First-principles data

Q: What does DFT (PBEsol) give for the cation-first GaInAs2-on-Ga4As3Sb heterojunction at a strain of +0%?
A: The unsigned barrier strain is 1.71 %.

Q: What does DFT (PBEsol) give for the anion-first Ga2In2PAs3/Ga2AsSb interface with Ga2AsSb under −1% strain?
A: The unsigned barrier strain is 0.129 %.